According to HSE06, BaCN2 (barium cyanamide) [R3c, no. 161] has a calculated bandgap energy of 3.8 eV.
At the HSE06 level, Ti4ZnN3 [P63/mmc, no. 194] shows a calculated bandgap energy of 0.0 eV.
According to HSE06, Ta2HfZnO8 [P2, no. 3] has a calculated bandgap energy of 5.5 eV.
At the HSE06 level, Ba2TiO4 (barium orthotitanate) [Pnma, no. 62] shows a calculated bandgap energy of 3.5 eV.
At the r2SCAN+rVV10 level, Mg2BaLi2GeTe2 [R-3m, no. 166] shows a calculated bandgap energy of 0.7 eV.
According to HSE06, Th(OH)2F2 [P42/mbc] has a calculated bandgap energy of 6.0 eV.
At the an optimally tuned hybrid with spin-orbit coupling level, thortveitite-type yttrium disilicate shows a calculated bandgap energy of 8.1 eV.
At the HSE06 level, Ca2MgMoO6 [P-1] shows a calculated bandgap energy of 3.7 eV.